Computed values

Within LAK on r²SCAN geometries, an O atom (bonded to 1 In, 1 Ga and 1 Zn; 2.75 Å from the defect) at an O vacancy holding one H (charge -1; as H on metal; the missing O was bonded to 1 In, 1 Ga and 2 Zn; nearest metals Zn at 1.7 Å, Zn at 1.8 Å, Ga at 1.8 Å, In at 2.6 Å and Zn at 3.3 Å) in amorphous InGaZnO4 cooled from the melt at 270 K/ps (remark: such values missed their lab check; a learned potential made the glass; it may ionize in a larger cell; metals trap two of the electrons, and in HSE06 such forms are almost never as stable as charge +1; the sign means little, as η is near 1) is found to have an electric quadrupole coupling constant C_Q of the O-17 nucleus of 3.82 MHz.